Calculated properties

methylated amorphous SiO2 (a model of SiOCH), with 2.8 Si-CH3 and 1.4 OH per nm², pyridine adsorbed, 1.45 nm² cell, gas at 10 Pa
functional: transition-state theory on ωB97M-V//r2SCAN+rVV10
remark: not checked against measurements; one patch of a glass that a learned potential made; the slab may have a lower form
log10 θ_mol,eq (fractional, non-reactive) at 250 °C: -5.2

a-Si3N4 with 4.3 NH2/nm² and 4.3 NH/nm², bis(ethylcyclopentadienyl)ruthenium adsorbed on a full inhibitor layer of 2,2,6,6-tetramethyl-3,5-heptanedione (enol) (bound by Hthd + NH2* → C11H19O2* + NH3; 1.7 per nm²), less one molecule per cell,, supercell area 1.16 nm², p_gas = 10 Pa
functional: transition-state theory on rev-vdW-DF2//r2SCAN+rVV10
remark: not checked against measurements; crowded by its periodic images; one patch of a glass that a learned potential made; the reference layer relaxed to a lower form; the slab has a lower form; with estimated vibrations
log10 θ_mol,eq (fractional, non-reactive) at 250 °C: -6.4

bare Ru(0001) surface, tetrakis(dimethylamido)hafnium adsorbed on a full inhibitor layer of diethyl sulfide (bound by Et2S → C2H5S* + C2H5*; 2.5 per nm²), less one molecule per cell,, supercell area 1.57 nm², p_gas = 10 Pa
functional: transition-state theory on rev-vdW-DF2//r2SCAN+rVV10
remark: not checked against measurements; with estimated vibrations
log10 θ_mol,eq (fractional, non-reactive) at 250 °C: -6.3

bare W(110) surface, HfCl4 adsorbed on a full inhibitor layer of 2,2,6,6-tetramethyl-3,5-heptanedione (enol) (bound by Hthd → C11H19O2* + ½ H2; 1.3 per nm²), supercell area 1.48 nm², p_gas = 10 Pa
functional: transition-state theory on optB88-vdW//r2SCAN+rVV10
remark: not checked against measurements; it binds more strongly between the inhibitors; rates may be too high at low temperature; with estimated vibrations
log10 θ_mol,eq (fractional, non-reactive) at 250 °C: -7.0

amorphous HfO2 with 6.7 OH/nm², HfI4 adsorbed on a full inhibitor layer of trimethoxy(propyl)silane (bound by Si(nPr)(OMe)3 + H* → SiC5H13O2* + CH4O; 2.5 per nm²), less one molecule per cell,, supercell area 1.19 nm², p_gas = 10 Pa
functional: transition-state theory on ωB97M-V//r2SCAN+rVV10
remark: not checked against measurements; one patch of a glass that a learned potential made; with estimated vibrations
log10 θ_mol,eq (fractional, non-reactive) at 250 °C: 0.0

amorphous Al2O3 with 7.2 OH/nm², acetone adsorbed, supercell area 1.11 nm², p_gas = 10 Pa
functional: transition-state theory on HSE06-D3(BJ)//r2SCAN+rVV10
remark: not checked against measurements; includes a surface proton's move; one patch of a glass that a learned potential made; the slab has a lower form
log10 θ_mol,eq (fractional, non-reactive) at 250 °C: -4.0

bare Cu(111) surface, p-toluidine adsorbed, supercell area 0.88 nm², p_gas = 10 Pa
functional: transition-state theory on rev-vdW-DF2//r2SCAN+rVV10
remark: this method missed its lab check on desorption
log10 θ_mol,eq (fractional, non-reactive) at 250 °C: -5.0